r2SCAN with half a core hole gives an O atom (of a hydroxyl; neighbours Zn at 1.99 Å (which has 4 O), Zn at 2.04 Å (4 O), Zn at 2.07 Å (5 O); H at 0.999 Å; 1.0 Å from the defect) at interstitial H (charge +1; as a hydroxyl; nearest metals Zn at 2.3 Å, Zn at 2.4 Å, Zn at 2.6 Å, Zn at 2.7 Å and Zn at 2.8 Å) in In-Zn-O in the amorphous phase (In:Zn at. ratio 1:5) (1 eV broadening, energy scale calibrated to ZnO's measured peak) (remark: such values missed their lab check; a learned potential made the glass; includes a lasting rearrangement of the glass) an onset of the O K-edge absorption (where the cross-section reaches 0.25 Mb) of 533.61 eV, a centroid of the O K-edge absorption (over 528 to 548 eV) of 540.61 eV, a peak energy of the O K-edge absorption (1st of 3 peaks) of 536.1 eV, a peak energy of the O K-edge absorption (2nd of 3 peaks) of 538.7 eV and a peak energy of the O K-edge absorption (3rd of 3 peaks) of 540.8 eV. DFT (PBEsol) gives Sn on Ta's site at the 1/2⟨111⟩ 71° mixed dislocation in Ta in Im-3m (Burgers vector 1/2⟨111⟩, line along ⟨111⟩, glide plane (110), one defect per 8.5 Å of line) a distance from Sn to its nearest atom (at the core) of 2.87 Å, a Löwdin charge of Sn (at the core) of -0.36 e, a distance of its best site from the core's centre of 2.4 Å and an excess Voronoi volume of its best site in the clean core of 9.8 %.